[r²SCAN+rVV10] unsupported (100) nanosheet comprising 12 cationic layers of antipolar Pbca-HfO₂, clean slab, indexed to a 10.0 × 5.2 × 5.0 Å bulk cell (remark: not checked against measurements): ECN of cation layer 1 from each surface, averaged over the two sides = 5.4, ECN of cation layer 2 from each surface, averaged over the two sides = 6.8, ECN of cation layer 3 from each surface, averaged over the two sides = 6.9, ECN of cation layer 4 from each surface, averaged over the two sides = 6.9, ECN of cation layer 5 from each surface, averaged over the two sides = 6.9, ECN of cation layer 6 from each surface, averaged over the two sides = 6.9